DFT results

| compound | symmetry | theory | remark | result |
|---|---|---|---|---|
| RuPd3Ge2Si2 | P4mm | PET-OMat-S (machine-learned potential) | without LO-TO splitting | top zone-centre optical mode 359 1/cm |
| PuGa | R-3m, rhombohedral | DFT (PBEsol) | not the ground state | D(E) averaged from about 0.2 eV below to about 0.2 eV above E_F 2.288 states/eV per atom; Fermi-surface average of v_F 2.092 10⁵ m/s; spin polarization near E_F 62.37 %; largest local magnetic moment (spin contribution) 4.136 μB; ΔE (vs. I4/mmm phase) 189.1 meV atom⁻¹ |